Computed values

Q: What does GGA-PBEsol give for BiNbSb2O10 (Pm)?
A: The average volume per atom is 14.2 Å³/atom.